Crystal  Symmetry  Functional  Remark  Alloy formation enthalpy from the Pm-3m parent compounds SrTiO3 and SrSnO3 [meV/atom]
Sr2TiSnO6  Fm-3m  GGA-PBE  doubtful: the cell and its end members may not have kept one structure  -2.322